{"formula": "ordered Ga0.5Al0.5As", "sg": "Pmc2_1", "xc": "DFT-HSE06", "E_form [eV/atom]": -0.5}
{"formula": "YRuIr", "sg": "Imma", "xc": "DFT-PBEsol", "atomic volume [Å^3/atom]": 17}
{"formula": "Co4CuIn", "sg": "F-43m", "case": "moments aligned in the same direction", "xc": "DFT-r2SCAN", "net magnetic moment μ [μB/atom]": 1.2}
{"formula": "ThSi2-type YSi2", "sg": "I41/amd", "case": "+1% biaxial strain in the (110) plane", "xc": "DFT-HSE06", "N(E) within ~0.2 eV of E_F [states/eV per atom]": 0.262, "E_strained − E_unstrained [meV/atom]": 2.142, "⟨σ_∥⟩ (tension positive) [GPa]": 1.885}